First-principles data

Within DFT (r2SCAN), LaMoO3 (#62) is found to have a shear modulus of 65 GPa and an elastic modulus (E) of 173 GPa.
ZnAu2GeS4 (#82) was studied in DFT (r2SCAN), where its shear modulus equals 16 GPa and its elastic modulus (E) equals 43 GPa.
NiNb3S6 (#182) was studied in DFT (r2SCAN), where its shear modulus equals 64 GPa and its elastic modulus (E) equals 155 GPa.
Zr3TaRe6Zn2 (#156) was studied in DFT (r2SCAN), where its shear modulus equals 95 GPa and its elastic modulus (E) equals 252 GPa.